According to r2SCAN+rVV10 + spin-orbit coupling, Re on Mo's site beside an adatom of H in free-standing monolayer 2H-MoS2 (remark: such values missed their lab check) has a trap level E_t − E_v (2+/1+) of -0.08 eV, a trap depth E_c − E_t (2+/1+) of 1.81 eV, a vacuum-aligned ε(+2/+1) of -6.20 eV, a trap level E_t − E_v (1+/0) of 0.48 eV, a donor ionization energy (1+/0) of 1.25 eV and a vacuum-aligned ε(+1/0) of -5.65 eV.
At the HSE level, free-standing puckered SnS ML with O at one S site (remark: the defect holds the carrier little better than the perfect sheet does; an unsure charge correction; such values missed their lab check) shows a trap level E_t − E_v (2+/0) of 0.00 eV, a trap depth E_c − E_t (2+/0) of 2.24 eV and a vacuum-aligned ε(+2/0) of -5.21 eV.
At the HSE level, a Ru dopant on a Ba site (RuBa) in tetragonal perovskite barium titanium oxide (remark: the perfect host is probably unstable at 0 K; less sure for a partly filled d or f shell; a charge may not be stable; the host's gap is unsure) shows a trap level E_t − E_v (1-/2-) of 3.37 eV and a trap depth E_c − E_t (1-/2-) of 0.00 eV.
At the HSE level, a complex of an Al dopant on a Ga site and a native O interstitial (Al_Ga–O_i) in indium gallium zinc oxide (P2/m) (cation-ordered cell, minimum-energy defect configuration for every charge state) (remark: not checked against measurements) shows a trap level E_t − E_v (2+/1+) of 0.39 eV, a pressure coefficient of the (+2/+1) charge transition level with respect to the valence band edge of -16 meV/GPa and a pressure coefficient of the (+2/+1) transition level relative to the conduction band, as depth below the CBM of 39 meV/GPa.
According to r2SCAN with HSE06 band edges, As in an interstitial position (As_i) in 3C-carborundum (F-43m) (remark: a lower state may be missing; the guest may have taken a host atom's site) has a trap level E_t − E_v (2+/1+) of 1.23 eV and a trap depth E_c − E_t (2+/1+) of 0.99 eV.
According to HSE, interstitial N in β-Si3N4 (P63/m) (net spin 1 μB at charge 0 and 0 μB at charge -1, in a metastable form at charge -1) has an acceptor ionization energy (0/1-) of 2.84 eV and a trap depth E_c − E_t (0/1-) of 2.92 eV.
At the DD-RSH-CAM level, Ru in an interstitial position (Ru_i) in 2H-molybdenum(IV) selenide (remark: a lower state may be missing; less sure for a partly filled d or f shell; a charge may not be stable; this method missed its lab check) shows an acceptor ionization energy (0/1-) of 1.01 eV, a trap depth E_c − E_t (0/1-) of 0.37 eV, a trap level E_t − E_v (1-/2-) of 1.22 eV and a trap depth E_c − E_t (1-/2-) of 0.16 eV.
At the HSE level, a Te-vacancy complex (TeSi–VSi) in diamond cubic elemental silicon (total magnetic moment 1 μB for q = -1 and 0 μB for q = -2) (remark: it has rearranged away from the named sites) shows a trap level E_t − E_v (1-/2-) of 1.07 eV and a trap depth E_c − E_t (1-/2-) of 0.06 eV.
According to r2SCAN+rVV10 with HSE06 band edges, W on Zn's site in ZnTe (F-43m) (remark: spin-orbit coupling matters here, and is left out; less sure for a partly filled d or f shell; a charge may not be stable) has a trap level E_t − E_v (1-/2-) of 2.30 eV and a trap depth E_c − E_t (1-/2-) of 0.03 eV.
At the HSE level, an In dopant on a Hf site (InHf) in ordered Hf0.5Zr0.5O2 (Cmmm) (remark: a lower state may be missing; a charge may not be stable; the carriers may be the host's own; the host's gap may be too narrow; not checked against measurements) shows a trap level E_t − E_v (1+/0) of 0.20 eV and a donor ionization energy (1+/0) of 5.11 eV.
At the HSE level, a Ti dopant on a Mg site (TiMg) in rocksalt magnesium monoxide (remark: less sure for a partly filled d or f shell; the host's gap may be too narrow; this method missed its lab check) shows a trap level E_t − E_v (2+/1+) of 3.06 eV, a trap depth E_c − E_t (2+/1+) of 3.48 eV, a trap level E_t − E_v (1+/0) of 4.94 eV and a donor ionization energy (1+/0) of 1.60 eV.
According to HSE, an oxygen divacancy (VO–VO) in quartz (silicon(IV) oxide) (P3221) (lowest-energy structure taken separately for each charge) (remark: its two charges lie on unlike sites or axes; not checked against measurements) has an acceptor ionization energy (0/1-) of 7.22 eV, a pressure coefficient of the (0/-1) charge transition level with respect to the valence band edge of 89 meV/GPa and a pressure coefficient of the (0/-1) transition level relative to the conduction band, as depth below the CBM of 16 meV/GPa.
According to r²SCAN, Zn on Al's site in alpha-Al2O3 (R-3c) (in its lowest form at each charge) (remark: not checked against measurements) has an acceptor ionization energy (0/1-) of 0.76 eV, a pressure coefficient of the (0/-1) charge transition level with respect to the valence band edge of 8 meV/GPa and a pressure coefficient of the (0/-1) transition level relative to the conduction band, as depth below the CBM of 41 meV/GPa.
At the G0W0@r2SCAN + r2SCAN relaxation energies level, W in an interstitial position (W_i) in hafnium dioxide (Pca21) (remark: a lower state may be missing; spin-orbit coupling matters here, and is left out; less sure for a partly filled d or f shell; an unsure finite-size correction; the host's gap may be too narrow; not converged with the cell's size; not checked against measurements) shows a trap level E_t − E_v (6+/5+) of 1.52 eV.
At the G0W0@r2SCAN + r2SCAN relaxation energies level, Ru in an interstitial position (Ru_i) in YAG (yttrium aluminium garnet) (remark: a lower state may be missing; less sure for a partly filled d or f shell; a charge may not be stable; the host's gap may be too narrow; not converged with the cell's size; not checked against measurements) shows a trap level E_t − E_v (2+/1+) of 4.34 eV and a trap level E_t − E_v (1+/0) of 4.69 eV.
At the G0W0@r2SCAN + r2SCAN+rVV10 relaxation energies level, a Si dopant on a B site (SiB) in hexagonal boron nitride (remark: a charge may not be stable; the host's gap may be too narrow; not converged with the cell's size; not checked against measurements) shows a trap level E_t − E_v (1+/0) of 4.06 eV and an acceptor ionization energy (0/1-) of 3.91 eV. Experimentally, BN (hexagonal, P63/mmc) has a defect level below the conduction band of 1.2 eV (film, for Si, donor, measured above 700 K, temperature-dependent resistivity).
At the DD-r2SCAN level, Ta on Ga's site in wurtzite GaN (P63mc) (in its lowest form at each charge) (remark: not checked against measurements) shows a trap level E_t − E_v (2+/1+) of 3.14 eV, a pressure coefficient of the (+2/+1) charge transition level with respect to the valence band edge of -3 meV/GPa and a pressure coefficient of the (+2/+1) transition level relative to the conduction band, as depth below the CBM of 41 meV/GPa.
At the r²SCAN level, P on Ga's site in zinc-blende GaAs (F-43m) (in its lowest form at each charge) (remark: the same atoms are lower as another defect) shows a trap level E_t − E_v (1+/0) of 0.75 eV, a pressure coefficient of the (+1/0) charge transition level with respect to the valence band edge of -21 meV/GPa and a pressure coefficient of the (+1/0) transition level relative to the conduction band, as depth below the CBM of 132 meV/GPa.
At the G0W0@r2SCAN + r2SCAN relaxation energies level, W in an interstitial position (W_i) in hafnon (hafnium(IV) silicate) (remark: a lower state may be missing; spin-orbit coupling matters here, and is left out; less sure for a partly filled d or f shell; an unsure finite-size correction; the host's gap may be too narrow; not converged with the cell's size; not checked against measurements) shows a trap level E_t − E_v (6+/5+) of 1.72 eV and a trap level E_t − E_v (2-/4-) of 6.73 eV.
At the r²SCAN level, a Li dopant on a Zr site (LiZr) in monoclinic zirconium oxide (total magnetic moment 0 μB for q = -1 and 1 μB for q = -2) (remark: one charge is never the lowest (negative U); this method missed its lab check) shows a trap level E_t − E_v (1-/2-) of 1.17 eV and a trap depth E_c − E_t (1-/2-) of 2.98 eV.
According to HSE, a Ce dopant on a W site (CeW) in 2H-tungsten(IV) sulfide (P63/mmc) (remark: not converged with the cell's size; less sure for a partly filled d or f shell; a lower state may be missing; not checked against measurements) has an acceptor ionization energy (0/1-) of 0.20 eV and a trap depth E_c − E_t (0/1-) of 1.39 eV.
At the HSE level, Sc on W's site in free-standing monolayer 2H-WSe2 (remark: such values missed their lab check) shows a trap level E_t − E_v (1-/2-) of 1.81 eV, a trap depth E_c − E_t (1-/2-) of 0.27 eV and a vacuum-aligned ε(-1/-2) of -3.66 eV.
According to DD-r2SCAN, interstitial O next to interstitial O in cubic Y2O3 (Ia-3) (in its lowest form at each charge) (remark: the pair may not be bound; not checked against measurements) has a trap level E_t − E_v (2+/1+) of 1.02 eV, a pressure coefficient of the (+2/+1) charge transition level with respect to the valence band edge of -13 meV/GPa and a pressure coefficient of the (+2/+1) transition level relative to the conduction band, as depth below the CBM of 42 meV/GPa.
At the HSE level, a Cu dopant on a Ga site (CuGa) in monoclinic gallia (lowest-energy structure taken separately for each charge) (remark: not checked against measurements) shows an acceptor ionization energy (0/1-) of 2.06 eV, a pressure coefficient of the (0/-1) charge transition level with respect to the valence band edge of 25 meV/GPa and a pressure coefficient of the (0/-1) transition level relative to the conduction band, as depth below the CBM of 21 meV/GPa.